Calculated properties

* Cu₃Co (#166): PBEsol ΔHf 0.1 eV per atom
* NiGeC (#216): r2SCAN ΔHf 1.1 eV per atom